Computed values

HSE06 ΔSCF on r2SCAN+rVV10 geometries gives a C atom (in C8H21N2Sn; bonded to 3 C and Sn) of the adsorbed product of the step O-H* + Sn(tBu)(NMe2)3 → O-Sn(tBu)(NMe2)2* + HNMe2 on hydroxylated wurtzite ZnO(0001), with 5.6 bridging OH per nm² (coverage 0.92 per nm²) (remark: its lab check passed, but had no case like this; the slab has an unscreened polarization field; the slab's own field lowers the top's lines by roughly 0.2 eV against the substrate's; the product may have lower forms) a BE(C 1s) relative to E_vac of the surface prior to adsorption (single-line experimental calibration) of 287.97 eV.
r2SCAN meta-GGA predicts that an O atom (bonded to 1 In, 1 Ga and 2 Zn; 3.28 Å from the defect) at an O vacancy (charge 0; the missing O was bonded to 2 In and 1 Ga; nearest metals In at 1.4 Å, In at 2.3 Å, Ga at 2.4 Å, In at 3.1 Å and Zn at 3.2 Å) in amorphous InGaZnO₄ cooled from the melt at 3 K/ps (remark: not checked against measurements; a learned potential made the glass; with the core hole its sign may differ) has an O 1s XPS binding energy shift (initial-state approximation) referenced to the mean of all O sites in the defect-free film of -0.05 eV and an O 1s binding energy shift without final-state effects, relative to the same atom in the absence of the defect of 0.09 eV.
r2SCAN ΔSCF on r2SCAN+rVV10 geometries gives an Al atom (in C2H6Al; bonded to 2 C, and to 4 Cu of the surface) of the adsorbed product of the step AlMe3 → AlMe2* + Me* on clean Cu(100) (surface concentration Γ = 0.99 nm⁻²) (remark: not checked against measurements; the product may have lower forms) a core-level Al 2p3/2 binding-energy shift (relative to Al bonded to 3 C in gaseous AlMe3, after adding the adsorbate-free surface's work function) of -2.42 eV, an initial-state part of the Al 2p3/2 shift (relative to Al bonded to 3 C in gaseous AlMe3, after adding the adsorbate-free surface's work function) of 0.97 eV and a final-state (screening) part of the Al 2p3/2 shift (relative to Al bonded to 3 C in gaseous AlMe3, after adding the adsorbate-free surface's work function) of -3.39 eV.
r2SCAN meta-GGA predicts that an O atom (bonded to 2 In, 1 Ga and 1 Zn; to 3 In without the defect; 2.45 Å from the defect) at interstitial H (charge -1; as H on metal; nearest metals In at 1.8 Å, In at 1.9 Å, Zn at 2.7 Å, Zn at 3.0 Å and In at 3.2 Å) in a-In–Ga–Zn–O with cation ratio In:Ga:Zn = 2:1:1 (remark: not checked against measurements; a learned potential made the glass; usually not the lowest form at this charge; without the cell's charged background, about 0.2 eV higher per unit of positive charge; with the core hole its sign may differ) has an O 1s XPS binding energy shift (initial-state approximation) referenced to the mean of all O sites in the defect-free film of -0.30 eV and an O 1s binding energy shift without final-state effects, relative to the same atom in the absence of the defect of 0.30 eV.
HSE06 ΔSCF gives a Si atom (bonded to 1 O at 1.62 Å, 2 N at 1.70 to 1.78 Å and 1 Cl at 2.07 Å; bonded to the added Cl; 4.1 Å into the amorphous Si4O5N2 from the interface) at a Si dangling bond (backed by two N and one O) with added Cl (charge 0; 4.2 Å into the amorphous Si4O5N2 from the interface) in a stack of Si₄O₅N₂/Si(001) interface (remark: atoms' shifts narrowly missed their lab check; one small model of the interface; the frozen core made Si's shifts 12% too large in test molecules) a Si 2p BE shift vs. the same atom without the defect of 0.88 eV.
PBEsol on HSE06 geometries predicts that a silicon-for-hafnium substitution paired with a carbon-for-oxygen substitution in orthorhombic hafnium oxide HfO₂ in #29 (charge +1, spin 1/2, on the O site with 4 Hf at a mean 2.18 Å, about C1 symmetry, nucleus: Hf with 7 O at 2.03 to 2.27 Å, 3.47 Å from the atom with the most spin) (remark: the electron may be partly the host's own) has an integrated spin magnetization in the atom's Voronoi volume of 0.012 electrons.
r2SCAN+rVV10//rev-vdW-DF2 gives HCO on Ru(0001) with 9.8 preadsorbed O atoms per nm² (lateral cell area: 1.02 nm²) (remark: the same calculation in rev-vdW-DF2 missed its lab check on clean surfaces) a formation energy relative to CH₄(g), H₂O(g) and H₂(g) of 1.70 eV.
ωB97X-D3(BJ) predicts that the gas-phase formation of WH₂(CH₃)₄ and BH₂CH₃ from WH(CH₃)₅ and BH₃ via ligand exchange has a first reactant's reacting W–C bond length of 2.13 Å, a Mayer bond index for the W-C bond that reacts in the first reactant of 1.08, a Hirshfeld charge q_W in reactant 1 of 0.58 e, a length of the reacting B–H bond in the second reactant of 1.20 Å, a MBO of the reacting B–H bond in reactant 2 of 0.98 and a Hirshfeld charge at the B center of the second reactant of 0.18 e.
r2SCAN meta-GGA predicts that a near-interface Ga vacancy with 3 added H in an amorphous Al₂O₃/amorphous InGaZnO₄ stack (distance from interface 1 into the amorphous InGaZnO₄: 2.2 Å) (remark: one site in one model; shallow levels aren't counted; the passivant doesn't stay bonded at the defect; the defect moves or rebonds away from this site; includes a wider rearrangement of the stack; its depth differs with its charge) has a stable charge state q at EF = EV (amorphous InGaZnO₄) of 2 e and an equilibrium defect charge in the n-type limit, EF = EC of amorphous InGaZnO₄ of 0.00 e.
HSE06-D3(BJ)//r2SCAN+rVV10 with a ωB97M-V cluster correction predicts that the etch step (*Ge)2(*SiH)GeH + I(g) → (*Ge)2(*SiH)Ge• + HI(g) (I• taking H) on Si0.5Ge0.5(100)-(2×1), with one H on each dimer atom (1.22 nm² cell) (remark: not checked against measurements; one random arrangement of the alloy; without the halogen atom's spin-orbit coupling) has an E_ads before reaction (negative = bound) of -0.35 eV.
r2SCAN on r2SCAN+rVV10 geometries gives a surface Co atom (bonded to 9 Co, and to C and N of the adsorbate; 0.1 Å below the adsorbate-free surface's top heavy atom) beside intact adsorbed benzotriazole on clean Co(0001) (surface concentration Γ = 1.19 nm⁻²) a Co Bader charge (ground state) of 0.13 e, a Bader charge on Co in the core-hole state, including the charge of the hole of 0.00 e, a ground-state μ_spin(Co) of 1.77 Bohr magnetons and a Co local spin moment in the core-ionized state of 0.43 Bohr magnetons.
rev-vdW-DF2 gives the band of the rock of CH3 bonded to two Mo and Pt (2 modes per cell) at the reacting site after the step Pt(MeCp)Me3 → Pt(MeCp)Me2* + Me* on clean Mo(110) (A_cell = 1.1 nm²) (remark: not checked against measurements; other bonds also changed, which the equation doesn't show; the product may have lower forms) an infrared intensity I⊥ (per cell, field perpendicular to the surface plane) of 0.2 km/mol.
HSE06 on r2SCAN geometries predicts that a Ga atom (neighbours O at 1.83, 1.89 and 1.89 Å; nearest metal Zn at 2.73 Å; 1.82 Å from the defect) with the most spin in its sphere at an O vacancy holding one H (charge 0; as H on metal; the missing O was bonded to 2 Ga and 1 Zn; nearest metals Ga at 1.8 Å, Ga at 1.8 Å, Zn at 1.9 Å, Zn at 3.3 Å and Zn at 3.4 Å) in amorphous Ga-Zn oxide (Ga:Zn = 1:5) (remark: not checked against measurements; a learned potential made the glass; it may ionize in a larger cell; this method's Ga and In couplings were 30 to 70% too small in two measured radicals; the isotropic part lacks core polarization; this form is never the stable one in HSE06) has an a_iso for ⁶⁹Ga of 3072 MHz, a smallest-magnitude principal component of the ⁶⁹Ga HFC tensor of 2987 MHz, a principal ⁶⁹Ga hyperfine coupling constant of intermediate magnitude of 2988 MHz and a principal value of A(⁶⁹Ga) with the largest magnitude of 3240 MHz.
r2SCAN meta-GGA gives the polar Pca2₁ phase of ZrO₂ with 6.25 cat.% La and 3.12 cat.% W (zero stress, single Zr₂₉La₂WO₆₄ SQS, homogeneous polarization switching via Pbcm, O ions crossing the cation planes) (remark: not checked against measurements) a ΔEsw (switching barrier) of 137.6 meV per formula unit, an energy difference between the reversed and initial states at fixed dopant positions of 4.1 meV per formula unit and a spontaneous polarization Ps (half the switched charge along c) of 70.3 μC/cm².
rev-vdW-DF2 predicts that the reaction HCl* → Cl* + H* on Al/Ir-terminated IrAl(110) precovered with 7.8 Cl per nm² (1.02 nm² cell) (remark: this method missed its lab check on clean surfaces' barriers; the barrier may be too high, as the path starts above the reactants' lowest state; the layer rearranges into a higher form than its reference, and a lower one may exist) has a reaction barrier measured from the adsorbed reactant of 0.79 eV and an Ea,app (from the gas-phase reactant) of 0.63 eV.
a mean-field microkinetic model on optB88-vdW//rev-vdW-DF2 (worse than guessing on published processes) gives thermal-mode ALD Rh on Rh(100) (precursor: Rh(2,4-pentanedionate)(CO)₂, co-reactant: O₃) (doses: 10 Pa for 2 s then 100 Pa for 10 s, with 5 s purges, acac: acetylacetonate) (remark: this model missed its lab check; the model has no sink for the precursor's carbon, so any that stays limits growth; no sign that the precursor is stable; saturation is unsure, as dense layers rebuild the surface) a maximum ALD window temperature in a 50–400 °C scan of 400 °C.
RPBE//r2SCAN+rVV10 gives the etch step *InCl + HCl(g) → *InCl-Cl + H (on 1 As) (HCl splitting its H-Cl bond; once the site has reacted with 1 HCl) on pristine In₀.₅Ga₀.₅As(110) (1.46 nm² slab model) (remark: not checked against measurements; the alloy is an ordered stand-in) an adsorption energy E_ads before reaction (negative = exothermic) of -0.09 eV.
r2SCAN+rVV10 gives pyridine adsorbed on graphite(0001) (coverage 0.77 per nm², intact) an energy cost of deforming the surface to its adsorbed geometry of 0.00 eV, a deformation energy of the adsorbate of 0.00 eV, an interaction energy between the deformed adsorbate and the deformed surface of -0.49 eV and a non-local van der Waals contribution to the adsorption energy of -0.34 eV.
r2SCAN+rVV10 predicts that the reaction Si-O + HBr → Si-Br + H-O of one molecule with one Si-O bond in vitreous Si₄O₅N₂ (arithmetic mean across 3 typical bonds) (remark: barely checked against measurements; a learned potential made the glass; probably about 0.2 eV too low, to judge by coupled cluster on molecules; at some sites the attacked bond doesn't fully break) has a saddle-point energy (isolated molecule + pristine glass taken as zero) of 2.21 eV and an Ea (from the molecule's lowest state next to the bond) of 0.82 eV.
DD-PBE0 on HSE06 geometries gives Bi on Si's site in β-Si3N4 in P63/m (charge 0, spin 1/2, about Cs symmetry, nucleus: Si with 4 N at 1.71 to 1.73 Å, 4.22 Å from the atom with the most spin, mean of 2 alike) (remark: this charge is never the stable one) an integrated spin magnetization in the atom's Voronoi volume of 0.002 electrons.
HSE06 on r2SCAN geometries gives a Zn atom (bonded to 4 O at 1.98 to 2.04 Å) in amorphous In-Zn oxide (In:Zn = 1:5) (defect-free, quenched sample 3) (remark: such values missed their lab check; a learned potential made the glass) a ⁶⁷Zn NQCC (C_Q) of 22.1 MHz.
HSE06 hybrid DFT predicts that a mercury-for-germanium substitution in tetragonal GeO₂ (net spin moment: 2 μB for charge 0, 1 μB for charge -1) has a (0/-) acceptor level above the valence band of 1.67 eV and a (0/-) acceptor level below the conduction band of 2.11 eV.
ωB97X-D3(BJ) predicts that an intermediate of the gas-phase oxidative addition Ru(dmbd)(CO)2 + PH3 → RuH(dmbd)(PH2)(CO)2 (singlet, with both the old and the new bonds; dmbd: 2,3-dimethylbutadiene) has a distance between the P and H atoms whose bond is broken in the reaction of 1.57 Å, a Mayer bond index of the P-H bond that the reaction cleaves of 0.60, a Ru–P separation for the bond created by the reaction of 2.52 Å, a Mayer bond order for the ruthenium–phosphorus bond established in the course of the reaction of 0.53, a Ru–H separation for the bond created by the reaction of 1.75 Å and a Mayer bond order for the ruthenium–hydrogen bond established in the course of the reaction of 0.33.
LAK on r2SCAN geometries predicts that a Zn atom (bonded to 4 O; 3.46 Å from the defect) at an O vacancy holding one H (charge +1; as H on metal; the missing O was bonded to 1 In and 2 Zn; nearest metals Zn at 1.7 Å, Zn at 1.7 Å, Zn at 2.8 Å, In at 3.0 Å and In at 3.3 Å) in amorphous In-Ga-Zn oxide (In:Ga:Zn = 1:1:4) (remark: such values missed their lab check; a learned potential made the glass; includes a lasting rearrangement of the glass; the sign means little, as η is near 1) has a ⁶⁷Zn NQCC (C_Q) of -12.1 MHz.